Simulation summary

Mn4P2O9 (No. 62); PBEsol (remark: without LO-TO splitting); top zone-centre optical mode 1127 1/cm
Ag3Cl5 (No. 12), +3% uniaxial strain along [010], other dimensions held; HSE06; theoretical band gap E_g 0.0 eV
MgPb4SSe4 (No. 87), at 1.5 GPa; BEEF-vdW; CBM effective mass 0.22 m_e
NbWMoS6 (No. 156); r²SCAN+SOC (remark: doubtful: it includes the strain energy of another functional's geometry); E_form -1.0 eV/atom
RuGa2 (No. 70); MS1; theoretical band gap E_g 0.2 eV; vs experiment: band gap 0.42 eV
TiCu2Al (No. 194), -0.75% biaxial strain in the (0001) plane; r2SCAN; density of states N(E) averaged over approximately E_F ± 0.2 eV 0.409 states/eV per atom; E_strained − E_unstrained 1.856 meV atom⁻¹; average in-plane stress (tensile positive) -2.451 GPa
SnBiSe3 (No. 148), +0.8% biaxial strain in the (0001) plane; vdW-DF2; E_strained − E_unstrained 0.817 meV atom⁻¹; average in-plane stress (tensile positive) 0.497 GPa
TiRu2Al5 (No. 8); AM05; density of states N(E) averaged over approximately E_F ± 0.2 eV 0.599 states/eV per atom
In4AlP3Sb2 (No. 44), at 8 GPa; HSE06; mean atomic volume 25 A^3/atom
TaW4Co4 (No. 139); r²SCAN+rVV10; density of states N(E) averaged over approximately E_F ± 0.2 eV 1.286 states/eV per atom
BaGeBi2 (Cmcm); r2SCAN; E_form -0.4 eV/atom
KSbCl4 (No. 12); rev-vdW-DF2; bulk modulus B 16 GPa
lead monoselenide (PbSe) (No. 139); HSE12; strong-absorption edge at α = 10 × 10⁴ cm⁻¹ 2.108 eV; reflectance R at λ = 589 nm 41.27 %; n(589 nm) 4.543; imaginary refractive index (589 nm) 0.462; n(193 nm) 0.821; imaginary refractive index (193 nm) 1.609; vs experiment: PbSe (NaCl-type, Fm-3m): refractive index 4.54 (at 6000 nm)
SrTlAlSe4 (No. 125); MACE-MPA-0 (machine-learned potential); bulk modulus B 28 GPa
InGa6Sb7 (R3); r2SCAN; CBM effective mass 0.02 m_e
Ta2FeIr3 (No. 65); r2SCAN; E_form -0.5 eV/atom
La4SnPbO10 (No. 10), +1.5% uniaxial strain along [010]; PET-OMat-S (machine-learned potential); mean atomic volume 14 A^3/atom
CuIn3 (No. 194); LAK (remark: doubtful: it includes the strain energy of another functional's geometry); E_form 0.2 eV/atom
Co2PdPtMn8 (C2/m), on the lattice of Co2PdPtNi8; PBEsol (remark: doubtful); density of states N(E) averaged over approximately E_F ± 0.4 eV 1.050 states/eV per atom; degree of spin polarisation around E_F -0.74 %; maximum site-projected spin moment 1.988 μB
Mg2AgGaTe3Se (Cm); GW (G0W0@HSE06); theoretical lowest direct bandgap 2.675 eV
NaSc2AsO6 (No. 146); HSE06; theoretical lowest direct bandgap 5.627 eV
Ni4Co2AuIn3 (Pm), +0.75% biaxial strain in the (001) plane; r2SCAN; net magnetization 0.5 μ_B/atom
Ag2GeSTe2 (No. 36), -0.8% uniaxial strain along [100]; r2SCAN; first-shell Ag bond distance (max.) 2.871 Å; average lateral strain 0.294 %
Sc5Co (No. 12); PBEsol; mean atomic volume 21 A^3/atom